Simulation summary

| formula | symmetry | system | expt. | theory | remark | result |
|---|---|---|---|---|---|---|
| Zr2Ni | I4/mcm, tetragonal | - | - | optB88-vdW | - | lowest optical phonon at the zone centre (negative if imaginary) 125.7 cm⁻¹ |
| Cd2SSe | P-4m2, tetragonal | (001) biaxial strain, ε = +3% | - | PET-OMat-S (machine-learned potential) | - | lowest optical phonon at the zone centre (negative if imaginary) 50.99 cm⁻¹ |
| WMo3S8 | Pmm2, orthorhombic | - | - | GFN1-xTB (tight binding) | doubtful: it relaxed to a cell whose proportions differ from the given one's by over 8% | lowest optical phonon at the zone centre (negative if imaginary) 21.49 cm⁻¹ |
| Pt2AgZn | Pmmm, orthorhombic | (100) biaxial strain, ε = -2% | - | PBEsol | - | lowest optical phonon at the zone centre (negative if imaginary) 82.60 cm⁻¹ |
| CaGa2 | P63/mmc, hexagonal | biaxially strained by +2% in the (0001) plane, cell otherwise fixed | - | PBEsol | - | lowest optical phonon at the zone centre (negative if imaginary) 104.6 cm⁻¹ |
| TlPbI3 | Pm-3m | - | - | PET-MAD-S 1.6 (machine-learned potential) | - | lowest optical phonon at the zone centre (negative if imaginary) -40.69 cm⁻¹ |
| LaCuOSe | P4/nmm | - | - | PBE | - | lowest optical phonon at the zone centre (negative if imaginary) 49.73 cm⁻¹; mean electronic relative permittivity 8.125; long-wavelength refractive index (mean over directions) 2.850 |
| Cd2SeTe | R3m, rhombohedral | (0001) biaxial strain, ε = -1% | - | bond-order (force field) | - | lowest optical phonon at the zone centre (negative if imaginary) 55.47 cm⁻¹ |
| Ba2HfZrO6 | P4/mmm, tetragonal | under 1.5 GPa pressure | - | PBEsol | - | lowest optical phonon at the zone centre (negative if imaginary) 82.62 cm⁻¹; mean electronic relative permittivity 4.831; long-wavelength refractive index (mean over directions) 2.198; birefringence (extraordinary less ordinary index) -0.001 |
| Nb2CN | R-3m, rhombohedral | +1.6% uniaxial strain parallel to [0001] | - | PET-MAD-S 1.6 (machine-learned potential) | - | lowest optical phonon at the zone centre (negative if imaginary) 152.6 cm⁻¹ |
| Mg2SSe | P4/mmm, tetragonal | - | - | PBE | - | lowest optical phonon at the zone centre (negative if imaginary) 107.0 cm⁻¹ |
| FeB2 | Pnma, orthorhombic | (010) biaxial strain, ε = +1% | - | r2SCAN | - | lowest optical phonon at the zone centre (negative if imaginary) 244.1 cm⁻¹ |
| MgHfTiO5 | Amm2 | - | - | SevenNet-0 (machine-learned potential) | - | lowest optical phonon at the zone centre (negative if imaginary) 72.92 cm⁻¹ |
| Ag2PdSn | F-43m, cubic | - | - | MACE-MPA-0 (machine-learned potential) | - | lowest optical phonon at the zone centre (negative if imaginary) 92.36 cm⁻¹ |
| MgHgZn2Te4 | P-4m2, tetragonal | -0.75% uniaxial strain parallel to [100] | - | r2SCAN | - | lowest optical phonon at the zone centre (negative if imaginary) 26.21 cm⁻¹ |
| Au2Pb | Fd-3m | +3.6% biaxial strain in the (110) plane | - | EAM (force field) | - | lowest optical phonon at the zone centre (negative if imaginary) 38.47 cm⁻¹ |
| Ba2FeSnO6 | Pmmm, orthorhombic | - | - | PET-OMat-S (machine-learned potential) | doubtful | lowest optical phonon at the zone centre (negative if imaginary) 94.21 cm⁻¹ |
| Ba3PBi | P63/mmc, hexagonal | - | - | PBE | - | lowest optical phonon at the zone centre (negative if imaginary) -28.24 cm⁻¹ |
| Zn3S2Se | P3m1, trigonal | - | - | LDA | - | lowest optical phonon at the zone centre (negative if imaginary) 52.46 cm⁻¹ |
| NbWTi2O8 | Cm, monoclinic | - | - | PET-MAD-S 1.6 (machine-learned potential) | - | lowest optical phonon at the zone centre (negative if imaginary) 106.0 cm⁻¹ |
| Hg6S5Se | P-3m1, trigonal | - | - | MACE-MPA-0 (machine-learned potential) | - | lowest optical phonon at the zone centre (negative if imaginary) -132.5 cm⁻¹ |
| Sc2InAlN4 | C2/m, monoclinic | +2.4% uniaxial strain parallel to [100] | - | PBE | - | lowest optical phonon at the zone centre (negative if imaginary) 128.0 cm⁻¹ |
| AlN | Fm-3m, cubic | (111) biaxial strain, ε = +2% | unstrained AlN (P63mc): electronic permittivity = 4.6, refractive index = 2.154 (at 589 nm) | PBEsol | - | lowest optical phonon at the zone centre (negative if imaginary) 418.3 cm⁻¹; mean electronic relative permittivity 5.288; long-wavelength refractive index (mean over directions) 2.300; birefringence (extraordinary less ordinary index) -0.031 |
| wurtzite GaP | P63mc | - | - | PBE | - | lowest optical phonon at the zone centre (negative if imaginary) 74.76 cm⁻¹ |